crystal  symmetry  case  theory  remark  result
a-InGaZnO<sub>4</sub> (low density, 4.75 g/cc)  -  In atom (bonded to 4 O; to 5 O without the defect; 2.86 Å from the defect) at an O vacancy (charge +2; the missing O was bonded to 2 In and 1 Zn; nearest metals Zn at 2.4 Å, Zn at 2.8 Å, In at 2.9 Å, Ga at 3.9 Å and Zn at 4.0 Å)  r2SCAN meta-GGA  such values missed their lab check, which had only other elements; a learned potential made the glass; includes a lasting rearrangement of the glass; the sign means little, as η is near 1  quadrupole coupling C_Q of ¹¹⁵In 249 MHz; field-gradient asymmetry η 0.95
initially unpassivated, dimerized germanium (100) in the buckled p(2×2) structure, after adsorbing 9.4 fluorine atoms per nm²  -  1.28 nm² surface cell  r²SCAN+rVV10  a rebuilt layer, which a real surface needn't reach; this method missed its lab check on level shifts  highest occupied level of the slab (relative to vacuum) -7.32 eV; lowest unoccupied level of the slab (relative to vacuum) -6.04 eV
gas-phase dissociative electron attachment e⁻ + Sn(SiMe3)Cl3 → Sn(SiMe3)Cl2 + Cl⁻  -  -  B2GP-PLYP-D3(BJ)//ωB97X-D3(BJ)  not checked against measurements  thermochemical threshold energy at 0 K 0.16 eV
the reaction Ir(cyclo[C(CH2)CHCHCHCH])(cod)* → Ir(cod)* + cyclo[C(CH2)CHCHCHCH]* on Ir(211)  -  cod: 1,5-cyclooctadiene  optB88-vdW//rev-vdW-DF2  this method puts whole depositions too far uphill  reaction energy (each species adsorbed separately) -1.15 eV
reaction Pt(CO)<sub>2</sub>(PF<sub>3</sub>)⁺(g) → Pt(CO)(PF<sub>3</sub>)⁺(g) + CO(g)  -  -  ωB97M-V//ωB97X-D3(BJ)  not checked against measurements; far from the other functionals  dissociation energy at 0 K 1.22 eV
P21/c monoclinic phase of Hf<sub>0.5</sub>Zr<sub>0.5</sub>O<sub>2</sub> with C dopants occupying 12.5% of cation sites  -  stress-free, Hf<sub>14</sub>Zr<sub>14</sub>C<sub>4</sub>O<sub>64</sub> SQS supercell, one configuration  r²SCAN+rVV10  -  mean Born effective charge of C 2.68 e; mean Born effective charge of Hf 5.03 e; mean Born effective charge of Zr 5.12 e; mean Born effective charge of O -2.39 e
the reaction MoF4* → MoF3* + F* on Mo(110)  -  -  rev-vdW-DF2  this method missed its lab check  activation barrier from the adsorbed reactant 0.51 eV
aqueous cleavage of the Si-Cl bond of Si(SiH3)3-Cl (a cluster model of silicon after a halogen's etch) by water (helped by F⁻)  -  3 extra explicit H2O, [etchant] = 1 M, direct route, no adduct  ωB97M-V/SMD//B3LYP-D4  this method missed its lab check; rough, as its top isn't a saddle  gas-phase electronic part of the Gibbs energy barrier at 25 °C 90.5 kJ/mol; continuum solvation part of the Gibbs energy barrier at 25 °C -21.5 kJ/mol; zero-point part of the Gibbs energy barrier at 25 °C -5.6 kJ/mol; thermal enthalpy part of the Gibbs energy barrier at 25 °C -0.3 kJ/mol; entropic (-TΔS) part of the Gibbs energy barrier at 25 °C 0.1 kJ/mol
single Cu adatom at an A-type step on Cu(111) with 50% Ni in the edge row, at every other site  -  -  RPBE  the same calculation in r2SCAN+rVV10 missed its lab check on metal adatoms; the added element's arrangement is assumed  adsorption energy at the step's foot, from the free atom (negative if bound) -2.888 eV
isolated neutral Be–Hf atom pair  -  spin treatment: unrestricted, state: lowest found  scalar-relativistic r²SCAN  -  net number of unpaired spins (1.6 Å apart) 0.00; net number of unpaired spins (1.8 Å apart) 4
bare Ru(0001)  -  reaction [C4H10O3P]H* + MoO2Cl2 → [C4H10O3P]MoOCl2(OH)* at a full inhibitor layer of butylphosphonic acid (bound by BuPO3H2 → PC4H10O3* + ½ H2; 5.7 per nm²), 1.57 nm² cell, gas at 10 Pa  transition-state theory on optB88-vdW//r²SCAN+rVV10  not checked against measurements; a chelated product may be lower; a product has no bond to the surface, and might desorb; an inhibitor lifts off the surface, over an unknown barrier; an unconfirmed saddle; its electronic state is in doubt; the adsorbed precursor is ionized, so this holds only at about one per cell; the product can fall back, so it assumes a further step that takes 1 s; the reference layer relaxed to a lower form; with estimated vibrations  log10 of the net rate per site in s⁻¹, ignoring competing reactions (250 °C) -13.5; log10 of the net rate per site in s⁻¹, ignoring competing reactions (400 °C) -13.5; log10 of the net rate per site in s⁻¹, ignoring competing reactions (550 °C) -13.5
α-quartz SiO<sub>2</sub>  P3<sub>2</sub>21  complex of H in an interstitial position and F in an interstitial position, total magnetic moment 1 μB for q = +1 and 0 μB for q = 0, metastable configuration at q = 0  HISS  -  mass-weighted displacement ΔQ between the charge states (+1/0) 2.27 amu^½ Å; largest displacement of an atom between the charge states (+1/0) 0.20 Å